Calculated properties

Compound; Case; Method; Remark; Result
amorphous In-Ga-Zn-O (In:Ga:Zn = 1:1:4); "O atom (bonded to 1 In and 3 Zn; to 2 In and 2 Zn without the defect; 3.28 Å from the defect) at an O vacancy (charge +2; the missing O was bonded to 2 In and 2 Zn; nearest metals Zn at 2.2 Å, Zn at 2.2 Å, Ga at 2.7 Å, In at 2.8 Å and In at 2.9 Å)"; LAK on r²SCAN geometries; "such values missed their lab check; a learned potential made the glass"; quadrupole coupling C_Q of ¹⁷O -3.26 MHz
amorphous In-Ga-Zn oxide (In:Ga:Zn = 1:4:1); O atom (bonded to 2 In and 2 Ga at 1.87 to 2.33 Å), defect-free, quenched sample 5; LAK on r²SCAN geometries; "such values missed their lab check; a learned potential made the glass"; quadrupole coupling C_Q of ¹⁷O -2.64 MHz
a-GaZnO (Ga:Zn = 2:1); "O atom (bonded to 2 Ga and 1 Zn; 3.74 Å from the defect) at interstitial H (charge +1; as a hydroxyl; nearest metals Ga at 2.4 Å, Ga at 2.4 Å, Ga at 2.6 Å, Ga at 2.9 Å and Ga at 2.9 Å)"; DFT-r2SCAN; "such values missed their lab check; a learned potential made the glass; includes a lasting rearrangement of the glass"; "quadrupole coupling C_Q of ¹⁷O 4.22 MHz; field-gradient asymmetry η 0.77"
a-InZnO (In:Zn = 2:1); O atom (bonded to 1 In and 3 Zn at 1.94 to 2.30 Å), defect-free, quenched sample 6; r²SCAN with semicore states; "such values missed their lab check; a learned potential made the glass"; quadrupole coupling C_Q of ¹⁷O -2.78 MHz
a-GaZnO (Ga:Zn = 1:2); "O atom (bonded to 1 Ga and 3 Zn; 3.95 Å from the defect) at interstitial H (charge -1; as a hydroxyl; nearest metals Ga at 2.4 Å, Zn at 2.4 Å, Zn at 2.5 Å, Zn at 2.6 Å and Zn at 2.7 Å)"; LAK on r²SCAN geometries; "such values missed their lab check; a learned potential made the glass; metals trap two of the electrons, and in HSE06 such forms are almost never as stable as charge +1"; quadrupole coupling C_Q of ¹⁷O 2.09 MHz
a-GaZnO (Ga:Zn = 1:5); O atom (bonded to 1 Ga and 3 Zn at 1.88 to 2.07 Å), defect-free, quenched sample 5; LAK on r²SCAN geometries; "such values missed their lab check; a learned potential made the glass"; quadrupole coupling C_Q of ¹⁷O -2.64 MHz
amorphous In-Ga-Zn oxide (In:Ga:Zn = 2:3:1); "O atom (neighbours Zn at 1.91 Å (which has 3 O), In at 2.09 Å (5 O), In at 2.10 Å (6 O); 3.07 Å from the defect) at an O vacancy with one H 3.0 Å away (charge -1; as H on metal; the missing O was bonded to 2 Ga and 1 Zn; the metals nearest to the vacant site are Zn at 1.8 Å, In at 2.0 Å, In at 2.5 Å, Ga at 3.3 Å and Ga at 3.5 Å)"; HSE06 on r²SCAN geometries; "such values missed their lab check; a learned potential made the glass; metals trap two of the electrons, and in HSE06 such forms are almost never as stable as charge +1; includes a lasting rearrangement of the glass"; "quadrupole coupling C_Q of ¹⁷O 4.75 MHz; field-gradient asymmetry η 0.65"
amorphous In2O3 (a-In2O3); "O atom (bonded to 4 In; 3.04 Å from the defect) at an O vacancy holding one H (charge +1; as H on metal; the missing O was bonded to 4 In; nearest metals In at 1.9 Å, In at 2.2 Å, In at 2.2 Å, In at 2.7 Å and In at 3.4 Å)"; HSE06 on r²SCAN geometries; "such values missed their lab check; a learned potential made the glass"; quadrupole coupling C_Q of ¹⁷O -2.16 MHz